1. Fe3 Os1 Ta4 in P4/mmm: PBEsol frequency of the lowest Γ-point optical mode (negative values denote imaginary frequencies) 105.0 cm-1
2. Ag1 Al4 Ni1 Ru2 in P4mm: PET-OMat-S (machine-learned potential) frequency of the lowest Γ-point optical mode (negative values denote imaginary frequencies) 68.38 cm-1
3. Ag1 Al3 Cu3 in R3m: SevenNet-l3i5 (machine-learned potential) frequency of the lowest Γ-point optical mode (negative values denote imaginary frequencies) 47.22 cm-1
4. YRh2B2C in I4/mmm, at 20 GPa: HSE06 frequency of the lowest Γ-point optical mode (negative values denote imaginary frequencies) 125.5 cm-1
5. C6H3F3 in C2/c, at 4.5 GPa: r2SCAN+D3(BJ) frequency of the lowest Γ-point optical mode (negative values denote imaginary frequencies) 48.60 cm-1
6. TaMnIrNi in Pmmm: PET-OMat-S (machine-learned potential) frequency of the lowest Γ-point optical mode (negative values denote imaginary frequencies) 126.5 cm-1
7. Mo1 Nb1 in C2/m: PET-OMAD-S (machine-learned potential) frequency of the lowest Γ-point optical mode (negative values denote imaginary frequencies) 167.5 cm-1
8. nickeline (NiAs), biaxially strained by +1.5% in the (10-10) plane: LDA frequency of the lowest Γ-point optical mode (negative values denote imaginary frequencies) 114.4 cm-1